formula; space group; case; method; remark; result
cyclo[CH2CHCHCH2CHCHCHCH] adsorbed on Al/Cu-terminated θ-CuAl2(101); -; -; RPBE//rev-vdW-DF2; "the same calculation in rev-vdW-DF2 missed its lab check; the surface itself rearranges"; "adsorption energy (negative values indicate binding) 0.31 eV; reaction energy of formation from gaseous CH4 and gaseous H2 10.80 eV"
m-ZrO2; -; Ge–Si defect pair (Ge_{Zr}–Si_{Zr}), charge +1, spin 1/2, about C1 symmetry, nucleus: Si with 4 O at 1.64 to 1.68 Å, part of the defect, 2.84 Å from the atom with the most spin; r2SCAN on HSE06 geometries; the isotropic part lacks core polarization; "isotropic hyperfine constant a(²⁹Si) 19.4 MHz; axial spin-dipolar term b of the ²⁹Si A-tensor (A∥ = a_iso + 2b) 0.66 MHz"
amorphous indium gallium zinc oxide with an atomic ratio of In:Ga:Zn = 1:1:2; -; "Ga atom (bonded to 4 O; 3.96 Å from the defect) at an O vacancy (charge +2; the missing O was bonded to 4 Zn; nearest metals Zn at 2.2 Å, Zn at 2.5 Å, Zn at 2.6 Å, Ga at 3.3 Å and Ga at 3.6 Å)"; DFT (r2SCAN); "such values missed their lab check; a learned potential made the glass"; "⁷¹Ga quadrupole coupling C_Q (eQV_zz/h) 16.5 MHz; quadrupole asymmetry parameter η 0.73"
ScF3 (bulk); Pm-3m; etch reaction ScF3(s) + H2O(g) → ScF2(OH)(g) + HF(g); HSE06-D3(BJ)//r2SCAN+rVV10; only r2SCAN+rVV10 has a lab check's verdict; overall reaction energy per removed atom 4.26 eV
amorphous oxide of In and Ga in the atomic ratio 1:1; -; "O atom (bonded to 2 In and 2 Ga; to 1 In and 2 Ga without the defect; 2.27 Å from the defect) at an O vacancy with one H 3.2 Å away (charge -1; as H on metal; the missing O was bonded to 1 In and 2 Ga; the metals nearest to the vacant site are In at 1.7 Å, Ga at 1.7 Å, Ga at 2.2 Å, Ga at 2.6 Å and Ga at 3.5 Å)"; LAK on r2SCAN geometries; "such values missed their lab check; a learned potential made the glass; metals trap two of the electrons, and in HSE06 such forms are almost never as stable as charge +1; includes a lasting rearrangement of the glass"; ¹⁷O C_Q -2.04 MHz
t-Hf0.5Zr0.5O2 (001) slab in vacuum (P42/nmc, 6 cation layers); -; indexed with a 3.6 × 3.6 × 5.2 Å unit cell, Hf and Zr alternating plane by plane, lateral cell vectors relaxed, areas per the as-cut cell, unpassivated faces; r2SCAN+rVV10; "not checked against measurements; the film left that phase as it relaxed, and what it became depends on the search"; algebraically larger principal in-plane strain from the bulk lattice, tensile positive 8.10 %
α-quartz SiO2(0001) with 9.7 geminal silanols per nm², then modified (OH replaced by Cl: 9.7 per nm²); -; recoil ejection of OSiCl3 from the surface, kick along the outward normal to the group OSiCl3 as a whole, which has 1 O-Si bond to the surface and whose O lies 2.95 Å below the highest atom, 1.44 nm² cell at 0 K; PBEsol on r2SCAN geometries; not checked against measurements; unrelaxed removal energy of neutral OSiCl3 (all atoms fixed) 5.64 eV
3C-SiC; -; P–vacancy defect pair (P_{Si}–V_{C}), 3C polytype, charge 0, spin 1/2, about Cs symmetry, nucleus: C with 4 Si at 1.88 to 1.91 Å, 4.79 Å from the atom with the most spin, mean of 2 alike; PBEsol on HSE06 geometries; another electronic state than HSE06's; "isotropic HFCC for ¹³C 17.1 MHz; b(¹³C) (where A∥ = a + 2b) 0.88 MHz; Voronoi spin population of the atom 0.013 electrons"
clean aluminum (111) surface; -; ordered monolayer of the thiol C12H23F3S (R-SH → RS* + ½ H2, R = 12,12,12-trifluorododecyl), packing density 4.84 molecules/nm², 1 per supercell; optB88-vdW on rev-vdW-DF2 geometries; "not checked against measurements; a thicker slab binds a little more weakly"; per-molecule reaction energy ΔEr (from the uncoated surface and gaseous reactant, ΔEr < 0 favorable) -2.56 eV
zinc-blende Ge0.5Si0.5; -; substitutional Cu on the Ge site (Cu_{Ge}), ordered approximant, net defect charge -1 e; HSE06 (partly with r2SCAN force constants) + T-matrix; "not checked against measurements; rough, as its electronic state depends on the k-points; the real, disordered material conducts heat much less well; the force constants are rough"; lowest resonant phonon-scattering frequency, sharp or broad, from the scattering phase shifts 1.8 THz
amorphous InGaZnO4 surface with 6.9 OH groups per nm²; -; "band of the skeletal bend at SiH2 bonded to N and O (mixed with the skeletal bend at C bonded to three C and N; rock of CH3 bonded to C; one mode per cell) at the reacting site before the step O-SiH2(NHtBu)* + H2O → O-SiH2(OH)* + tBuNH2 (earlier: SiH2(NHtBu)2 binds at O-H and loses NHtBu as tBuNH2), cell area 1.2 nm²"; r2SCAN+rVV10; "such values missed their lab check in r2SCAN+rVV10; one small patch, and a learned potential made the glass"; "harmonic frequency 506 cm^-1; harmonic vibrational frequency upon H-to-D isotopic substitution 445 cm^-1"
aqueous oxidation of the SiH2-Si back bond at an edge site of an H-capped Si10 cluster modelling silicon (100), by H2O2 with NH3; -; 3 additional explicit water molecules, 1 M preassociated etchant, stepwise oxidation; ωB97M-V/SMD//B3LYP-D4; "this method missed its lab check; the change with temperature is unreliable"; "largest free energy barrier at 80 °C measured from the reactants or any preceding minimum 94.0 kJ mol⁻¹; log10 k (Eyring, per bond, k in s⁻¹, 80 °C, 1 M preassociated etchant) -1.0"
anatase TiO2(101) after fluorination to 10.3 F nm⁻²; -; reaction Ti* + NH3(g) → Ti(NH3)* at a top Ti atom (originally bonded to 4 O and 2 F), 1.16 nm² surface cell; RPBE//r2SCAN+rVV10; not checked against measurements; ΔE_rxn for the ligand-uptake step -0.10 eV
clean Ge(001)-2×1; -; "reaction SiH2Cl2(g) → SiHCl2* + H* (dissociative adsorption; SiHCl2 goes to the B atom and H to the Ge atom) at the two atoms of one dimer (bare Ge and bare B), 2.56 nm² cell"; transition-state theory on RPBE//r2SCAN+rVV10; "r2SCAN+rVV10 missed its lab check on barriers; a higher saddle may lie on the way; one fragment hasn't reached its own site; the saddle covers only a later part of the step"; "base-10 logarithm of the per-site rate (s⁻¹, per free site) of barrier crossing from the gas at 1 Torr and 300 °C -2.3; base-10 logarithm of the per-site rate (s⁻¹, per free site) of barrier crossing from the gas at 1 Torr and 400 °C -1.7; base-10 logarithm of the per-site rate (s⁻¹, per free site) of barrier crossing from the gas at 1 Torr and 500 °C -1.3"
bilayer of α-In2Se3-type In2Te3 (fourfold side down) in AbBcA BaAcB stacking; -; stacking listed bottom to top, anions in uppercase; rev-vdW-DF2; "not checked against measurements; rough, as the gap is nearly or fully closed; a layer's own planes slip at some shifts, so it may keep its form only by symmetry"; "E_VBM − E_vac (top side) -5.639 eV; conduction band minimum relative to the top vacuum level -5.615 eV"
(100) surface of silicon, initially bare with p(2×2) buckled dimers, after addition of 13.5 fluorine atoms per square nanometer; -; one impact of a neutral 15 eV Ar atom, incident along the normal, aimed at a point 0.1 Å from the highest atom, which is F, on a line that passes 0.10 Å from F 1.0 Å above the top and 1.01 Å from Si 0.2 Å below the top, slab at 0 K; PBEsol molecular dynamics; "not checked against measurements; one trajectory, not a mean"; "number of the slab's bonds left broken between the atoms that remain, after relaxing 2; number of bonds created between the surviving slab atoms after relaxation 2"
bare tetragonal SrTiO3(001), SrO-ended; -; ordered monolayer of the sulfonic acid C6H6O3S (R-SO3H → RSO3* + H*, R = phenyl, H* on a surface anion), packing density 3.3 molecules/nm², 1 per supercell; optB88-vdW on rev-vdW-DF2 geometries; not checked against measurements; per-molecule reaction energy ΔEr (from the uncoated surface and gaseous reactant, ΔEr < 0 favorable) -3.39 eV
reaction AlI3* → AlI2* + I* on Al-terminated γ-TiAl(110) precovered with 8.8 CH3 per nm²; -; surface cell area 1.37 nm²; r2SCAN+rVV10//rev-vdW-DF2; "the same calculation in rev-vdW-DF2 missed its lab check on clean surfaces' barriers; the layer has a lower arrangement that the search missed; the barrier may be too high, as the path starts above the reactants' lowest state; the saddle has no imaginary mode on a rigid slab; the surface itself rearranges; the search may have missed a lower arrangement of the layer; may include a further rebuilding of the surface; the layer is metastable; the slab's lower magnetic state isn't used; the clean surface's value is doubtful"; coverage-induced shift of the transition-state energy from its clean-surface value, both relative to the gas phase 1.87 eV
p(2×2) asymmetric-dimer reconstruction of clean Ge(100); -; "O atom (bonded to C; O-C 1.14 Å; one of 5 alike) of intact adsorbed dicobalt hexacarbonyl tert-butylacetylene, surface coverage 0.78 nm⁻²"; r2SCAN ΔSCF on r2SCAN+rVV10 geometries; "not checked against measurements; partly dissociated, with a bond stretched by over 18%; less sure, as electrons probably drifted into a level that the hole pulls down"; "core-level O 1s binding-energy shift (relative to O bonded to C in gaseous CCTBA) -1.26 eV; final-state (screening) part of the O 1s shift (relative to O bonded to C in gaseous CCTBA) -1.43 eV"
amorphous Al2O3 on amorphous InGa3Zn2O8; -; "Al atom (bonded to 1 H at 1.64 Å and 3 O at 1.72 to 1.78 Å; bonded to the added H; 1.8 Å into the amorphous Al2O3 from the interface) at an O vacancy with added 2 H (charge +2; 0.1 Å into the amorphous Al2O3 from the interface) in a stack"; r2SCAN ΔSCF on HSE06 geometries; "atoms' shifts narrowly missed their lab check; one small model of the interface; includes a wider rearrangement of the stack; the frozen core made Al's shifts 12% off in test molecules"; Al 2p core-level shift relative to the same atom in the defect-free structure 0.73 eV
stibnite Sb2S3; Pnma; Re on Sb's site, on the 4c site with 6 S neighbours at a mean 2.84 Å; DD-RSH-CAM; this charge state isn't settled; "Re–S nearest-neighbour bond length for charge +5 2.15 Å; off-center distance of the Re dopant, charge state +5 0.37 Å; Re–S nearest-neighbour bond length for charge +3 2.37 Å; off-center distance of the Re dopant, charge state +3 0.32 Å; Re–S nearest-neighbour bond length for charge +1 2.25 Å; off-center distance of the Re dopant, charge state +1 0.47 Å"
Ni(tmeda)Cl2 adsorbed on Ni/Si-terminated NiSi(111) precovered with 5.2 CH3 per nm²; -; 1.54 nm² cell, tmeda: tetramethylethylenediamine; RPBE//rev-vdW-DF2; "the same calculation in rev-vdW-DF2 missed its lab check on clean surfaces; may be bound too weakly, as this method favours another spin"; adsorption energy (negative values indicate binding) 0.67 eV
gas-phase ligand-exchange reaction Sn(CH3)4 + AlCl3 → Sn(CH3)3Cl + Al(CH3)Cl2; -; -; transition-state theory with Eckart tunneling on ωB97M-V//ωB97X-D3(BJ); "not checked against measurements; overstated, as the saddle lies below the reactants"; "decadic logarithm of the fraction of reactive collisions in the infinite-pressure limit at 100 °C -6.0; decadic logarithm of the fraction of reactive collisions in the infinite-pressure limit at 200 °C -5.8; decadic logarithm of the fraction of reactive collisions in the infinite-pressure limit at 300 °C -5.7; decadic logarithm of the fraction of reactive collisions in the infinite-pressure limit at 400 °C -5.6"
near-interface V_Al in a pseudomorphic Al0.25Ga0.75N/GaN(0001) heterostructure; -; Al0.25Ga0.75N side, 4.2 Å from interface 1, adjacent GaN (0001) with Ga polarity, 4 N bonded site; DFT (r2SCAN); "one site in one model; a broken-symmetry spin state; the same calculation in HSE06 missed its lab check"; defect effective U parameter centered on charge state 0 0.92 eV